YLuSi<sub>2</sub>O<sub>7</sub> (space group C2) was studied in DFT (PBEsol), where its V/N equals 13 Å3/atom.